- F-covered monoclinic HfO2(-111), 18.3 F atoms/nm², reaction Hf(acnac)2* + F* + Hacnac(g) → Hf(acnac)3* + HF(g) (acnac = 4-iminopent-2-en-2-olate) at a top Hf atom (originally bonded to 6 F; already out on the surface, 6.3 Å from its lattice site), in a rebuilt form of the surface, 1.31 nm² cell: r2SCAN+rVV10 (remark: not checked against measurements; crowded by its periodic images; includes a rearrangement of the surface; the surface has many rebuilt forms, and lower ones may exist; the surface is metastable, as it has a lower form) reaction energy of the ligand's uptake 0.54 eV
- clean tungsten (110) surface, ordered monolayer of the phosphonic acid C11H23O3P (R-PO(OH)2 → RPO3H* + ½ H2, R = undec-10-enyl), 4.72 molecules per nm², 1 per cell: rev-vdW-DF2 (remark: this kind of calculation missed its lab check; such tilts were far too large) tail tilt angle θ from the surface normal 34 deg
- an O vacancy near the interface of SiO2 on relaxed Si0.5Ge0.5(001), 3.1 Å into the amorphous SiO2 from interface 1, at a site bonded to 2 Si: HSE06 (remark: one site in one model; one charge is only metastable; not converged with the cell's size; this method missed its lab check) mass-weighted displacement ΔQ between charge states +2 and +1 4.4 amu^½ Å
- cubic yttrium oxide (Ia-3), Si–vacancy complex (SiY–VY), charge -2, on the Y site with 6 O at 2.25 to 2.33 Å, atom: O with 3 Y at 2.13 to 2.22 Å, 2.6 Å from the defect: r2SCAN ground-state Bader charge of O -1.42 e, change in O Bader charge relative to the perfect crystal 0.05 e